Simulation summary

1. Ca₄SnP (P4/mmm, tetragonal), (101) surface plane, slab thickness = 8.2 Å: HSE (remark: doubtful: it includes the strain energy of another functional's geometry) surface energy 0.49 J/m²
2. MgMnRhPt (F4̄3m, cubic), (110) surface plane, slab thickness = 6.5 Å: r²SCAN (remark: doubtful: it includes the strain energy of another functional's geometry) surface energy 1.77 J/m²